DFT results

Task: estimate the r2SCAN meta-GGA result for Al2ZrO5 (Cmcm) (remark: without LO-TO splitting).
Answer: maximum zone-center phonon frequency (no LO-TO splitting) 857 cm⁻¹

Task: estimate the DFT (PBEsol) result for La2Hf2O5Se2 (I4/mmm) (remark: without LO-TO splitting).
Answer: maximum zone-center phonon frequency (no LO-TO splitting) 864 cm⁻¹

Task: estimate the PET-OMat-S (machine-learned potential) result for Rb4NiO4 (C2/m) (remark: without LO-TO splitting).
Answer: maximum zone-center phonon frequency (no LO-TO splitting) 563 cm⁻¹

Q: What does PET-OMat-S (machine-learned potential) give for Ru8Al (I4/mmm) (remark: without LO-TO splitting)?
A: The maximum zone-center phonon frequency (no LO-TO splitting) is 360 cm⁻¹.

Task: estimate the DFT (PBEsol) result for Zr3Ta3Ir2 (Pmm2) (remark: without LO-TO splitting).
Answer: maximum zone-center phonon frequency (no LO-TO splitting) 287 cm⁻¹

Task: estimate the PET-OMat-S (machine-learned potential) result for TiMo4Ge3 (I4/mmm) (remark: without LO-TO splitting).
Answer: maximum zone-center phonon frequency (no LO-TO splitting) 253 cm⁻¹

Q: What does SevenNet-l3i5 (machine-learned potential) give for CuSnF6 (P-31c) (remark: without LO-TO splitting)?
A: The maximum zone-center phonon frequency (no LO-TO splitting) is 524 cm⁻¹.

Q: What does PET-MAD-S 1.6 (machine-learned potential) give for Ca2MgAg4Al3 (P-4m2) (remark: without LO-TO splitting)?
A: The maximum zone-center phonon frequency (no LO-TO splitting) is 289 cm⁻¹.

Task: estimate the MACE-MPA-0+D3(BJ) (machine-learned potential) result for ordered AcLu2O4I0.5Br0.5 (I4/mmm) (remark: without LO-TO splitting).
Answer: maximum zone-center phonon frequency (no LO-TO splitting) 635 cm⁻¹

Q: What does DFT (PBEsol) give for KBaHgBi (F-43m) (remark: without LO-TO splitting)?
A: The maximum zone-center phonon frequency (no LO-TO splitting) is 119 cm⁻¹.

Task: estimate the HSE06 hybrid DFT result for CaAuZn2Ga (I4mm) (remark: without LO-TO splitting).
Answer: maximum zone-center phonon frequency (no LO-TO splitting) 191 cm⁻¹

Task: estimate the r2SCAN+D3(BJ) result for C28H12F4N4O2S2 (P-1) (P = 2 GPa) (remark: without LO-TO splitting).
Answer: maximum zone-center phonon frequency (no LO-TO splitting) 3225 cm⁻¹

Q: What does DFT-LDA give for Fe2Co2Al (R-3m) (remark: without LO-TO splitting)?
A: The maximum zone-center phonon frequency (no LO-TO splitting) is 374 cm⁻¹.

Q: What does Tersoff (force field) give for GeSi5 (P-3m1) (-1% uniaxial strain along [0001]) (remark: without LO-TO splitting)?
A: The maximum zone-center phonon frequency (no LO-TO splitting) is 536 cm⁻¹.

Task: estimate the PET-MAD-S 1.6 (machine-learned potential) result for Ag2ZnAl2S5 (Cm) (remark: without LO-TO splitting).
Answer: maximum zone-center phonon frequency (no LO-TO splitting) 475 cm⁻¹

Q: What does MACE-MPA-0 (machine-learned potential) give for KAlHfTiO6 (F-43m) (remark: without LO-TO splitting)?
A: The maximum zone-center phonon frequency (no LO-TO splitting) is 854 cm⁻¹.